At the DFT-r2SCAN level, Rb2NbSeBrCl4 (I4mm) shows an E_form of -1.75 eV atom⁻¹.
At the MACE-MPA-0 (machine-learned potential) level, CaSb2 (P21/m) (remark: without LO-TO splitting) shows a maximum zone-center phonon frequency (no LO-TO splitting) of 160 cm-1.